First-principles data

compound, symmetry, system, theory, remark, net spin on the atom (in its Voronoi cell) [electrons]
Si, -, "rhenium at an interstitial site, charge -1, spin 1, about Td symmetry, nucleus: Re with 10 Si at 2.46 to 2.71 Å, part of the defect and with the most spin", r2SCAN on HSE06 geometries, sensitive to the k-mesh, 0.498
alpha-quartz SiO2, P3221, "Hf on Si's site next to interstitial O, charge -1, spin 1/2, about C1 symmetry, nucleus: Si with 4 O at 1.59 to 1.63 Å, 2.96 Å from the atom with the most spin", DD-PBE0 on HSE06 geometries, -, -0.001
4H-SiC, P63mc, "P on Si's site next to a vacancy of Si, 4H polytype, charge -1, spin 1, on the hexagonal site of Si and the quasi-cubic site of Si, about Cs symmetry, nucleus: C with 3 Si at 1.82 Å, 3.32 Å from the atom with the most spin", r2SCAN on HSE06 geometries, -, 0.426
HfZrO4, Pc, "Cu on Hf's site, polar orthorhombic phase, Hf and Zr in alternate (001) planes, charge +1, spin 2, about C1 symmetry, nucleus: Hf with 7 O at 2.09 to 2.21 Å, 3.82 Å from the atom with the most spin", r2SCAN on HSE06 geometries, "this charge is never the stable one; a lower, rearranged state exists", -0.014
β-Si3N4, -, "manganese incorporated on the silicon sublattice, charge -2, spin 5/2, about Cs symmetry, nucleus: Si with 4 N at 1.64 to 1.75 Å, 2.94 Å from the atom with the most spin, mean of 3 alike", DD-PBE0 on HSE06 geometries, -, 0.016
monoclinic HfO2, -, "tungsten incorporated on the hafnium sublattice, charge 0, spin 1, about C1 symmetry, nucleus: Hf with 7 O at 2.05 to 2.24 Å, 3.42 Å from the atom with the most spin", r2SCAN on HSE06 geometries, -, 0.005
sinoite (Si2N2O), -, "aluminum incorporated on the silicon sublattice adjacent to a vacant nitrogen site, charge -1, spin 1/2, about C1 symmetry, nucleus: Si with 1 O at 1.65 Å and 2 N at 1.74 to 1.77 Å, 2.99 Å from the atom with the most spin", PBEsol on HSE06 geometries, -, 0.276
zinc-blende SiGe, F-43m, "vacancy of Si next to interstitial H, an ordered alloy, charge -1, spin 1, about C3v symmetry, nucleus: Si with 4 Ge at 2.40 Å, 6.14 Å from the atom with the most spin, mean of 3 alike", r2SCAN on HSE06 geometries, -, 0.011